Calculated properties

barium gold antimonide Ba2AuSb [Fm-3m] by HSE06 hybrid DFT -> optical dielectric constant 15.0, refractive index 3.88, optical anisotropy Δn 0.000, reflectivity below the band gap 0.348, electronic dipole polarizability 27.1 Å³ per formula unit
gallium tin selenide Ga4SnSe7 [Pc] by r2SCAN and r2SCAN+rVV10 -> optical dielectric constant 6.81, ionic dielectric constant 8.04, refractive index 2.61, optical anisotropy Δn 0.115, reflectivity below the band gap 0.199, electronic dipole polarizability 49.8 Å³ per formula unit
Tl2Sn2S5 [C2/c] by r2SCAN and r2SCAN+rVV10 -> optical dielectric constant 7.29, ionic dielectric constant 11.4, refractive index 2.70, optical anisotropy Δn 0.227, reflectivity below the band gap 0.211, electronic dipole polarizability 37.8 Å³ per formula unit
Mg2Ba2As2O [C2/m] by HSE06 hybrid DFT -> optical dielectric constant 6.87, refractive index 2.62, optical anisotropy Δn 0.122, reflectivity below the band gap 0.200, electronic dipole polarizability 26.8 Å³ per formula unit
BaMo2O16P4 [P21/c] by r2SCAN+U and HSE06 -> optical dielectric constant 2.99, ionic dielectric constant 7.02, refractive index 1.73, optical anisotropy Δn 0.059, reflectivity below the band gap 0.072, electronic dipole polarizability 29.3 Å³ per formula unit
ZrSn3F10 [Cmcm] by HSE06 hybrid DFT -> optical dielectric constant 3.05, refractive index 1.75, optical anisotropy Δn 0.069, reflectivity below the band gap 0.074, electronic dipole polarizability 20.2 Å³ per formula unit
Na3CoC2O6Cl [Fd-3] by HSE06 hybrid DFT -> optical dielectric constant 2.45, refractive index 1.56, optical anisotropy Δn 0.000, reflectivity below the band gap 0.048, electronic dipole polarizability 13.3 Å³ per formula unit
copper indium tungsten oxide CuInW2O8 [C2/c] by r2SCAN meta-GGA -> optical dielectric constant 7.68, ionic dielectric constant 10.3, refractive index 2.77, optical anisotropy Δn 0.442, reflectivity below the band gap 0.220, electronic dipole polarizability 22.9 Å³ per formula unit
Sn(SCN)2 [P-1] by HSE06 hybrid DFT -> optical dielectric constant 4.42, refractive index 2.10, optical anisotropy Δn 0.553, reflectivity below the band gap 0.126, electronic dipole polarizability 17.3 Å³ per formula unit
K2CdSe2O6 [R-3m] by HSE06 hybrid DFT -> optical dielectric constant 2.91, refractive index 1.71, optical anisotropy Δn 0.171, reflectivity below the band gap 0.068, electronic dipole polarizability 16.5 Å³ per formula unit
δ′-SrSiO3 [P21/c] by HSE06 hybrid DFT -> optical dielectric constant 2.76, refractive index 1.66, optical anisotropy Δn 0.005, reflectivity below the band gap 0.062, electronic dipole polarizability 6.02 Å³ per formula unit; vs lab value: SrSiO3 (monoclinic): refractive index 1.599 (at 589 nm, smaller of two listed indices)
K2PtN3O6Cl3 [P21/m] by r2SCAN meta-GGA -> optical dielectric constant 2.98, refractive index 1.73, optical anisotropy Δn 0.079, reflectivity below the band gap 0.071, electronic dipole polarizability 25.5 Å³ per formula unit, highest LO frequency of the IR-active modes 1595 cm-1; vs lab value: K2PtN3O6Cl3 (phase not stated): refractive index 1.88 (single crystal, greatest principal value, isomer with all NO2 trans to Cl)